First-principles data

compound & system & functional & computed E$_g$ [eV] \\
\hline
rock-salt HfC & (110) biaxial strain, ε = -1.5% & r2SCAN & 0.00 \\